Calculated properties

| Formula | Space group | Theory | Result |
|---|---|---|---|
| orthorhombic TiGeSi | Fdd2, orthorhombic | r2SCAN | elastic tensor component C$_{11}$ 283 GPa; elastic tensor component C$_{12}$ 89.7 GPa; elastic tensor component C$_{13}$ 23.6 GPa; elastic tensor component C$_{22}$ 372 GPa; elastic tensor component C$_{23}$ 34.9 GPa; elastic tensor component C$_{33}$ 282 GPa |
| Li2Ta2O3F6 | P3121 | r2SCAN | in-plane (ab) electron effective mass 1.6 m_0 |
| triclinic Mn$_{15}$O$_{28}$ | P$\bar{1}$, triclinic | r²SCAN+U | electron density-of-states effective mass 2.9 m_0; electron effective density of states (Nc) at 300 K 1.2e+20 cm^-3; energy distance to the next-lowest conduction band with the same spin orientation 0.12 eV; energy separation to the opposite-spin conduction band minimum 0.84 eV; effective mass of a hole (m*$_{h}$) 10 m_0; hole DOS effective mass 6.4 m_0 |
| orthorhombic Au$_{2}$ZnIn$_{2}$ | Pmmn, orthorhombic | r2SCAN | first-neighbor distance r(Au–Zn) 2.74 angstrom; first-neighbor distance r(Au–In) 2.76 angstrom |